Simulation summary

crystal  symmetry  functional  result
CrPt6Sb  P4/mmm  DFT (r2SCAN)  shortest Cr–Pt bond length 2.77 Å; distance between nearest platinum atoms 2.77 Å; shortest Pt–Sb bond length 2.80 Å
YRuCu  Cmcm  DFT (r2SCAN)  distance between nearest ruthenium atoms 2.56 Å; shortest Ru–Cu bond length 2.62 Å; shortest Y–Cu bond length 2.70 Å
Na3UO4  P2/c  r²SCAN+U  shortest U–O bond length 2.07 Å; shortest Na–O bond length 2.36 Å
AcNbVO6  C2  r²SCAN+U  shortest V–O bond length 1.87 Å; shortest Nb–O bond length 1.96 Å; shortest Ac–O bond length 2.51 Å